When Au on C's site in C (Fd-3m) (charge -2, spin 1/2, about Cs symmetry, nucleus: C with 4 C at 1.52 to 1.55 Å, 5.36 Å from the atom with the most spin) is calculated with HSE, the isotropic HFCC for ¹³C is 18.7 MHz, the axial component b of the carbon-13 hyperfine tensor (A∥ = a + 2b) is 1.46 MHz, the spin density integrated over the atom's Voronoi cell is 0.012 electrons, the local s-channel spin population (PAW-sphere projection) is 0.003 electrons and the site-projected net spin of p character (PAW sphere) is 0.007 electrons.

We ran HSE on a Rh substitutional on Si in β-silicon carbide (3C polytype, charge 0, spin 1/2, about C3v symmetry, nucleus: C with 4 Si at 1.88 to 1.89 Å, 4.76 Å from the atom with the most spin, mean of 3 alike) and found that its isotropic HFCC for ¹³C is 12.5 MHz, its axial component b of the carbon-13 hyperfine tensor (A∥ = a + 2b) is 1.63 MHz, its spin density integrated over the atom's Voronoi cell is 0.015 electrons, its local s-channel spin population (PAW-sphere projection) is 0.002 electrons and its site-projected net spin of p character (PAW sphere) is 0.008 electrons.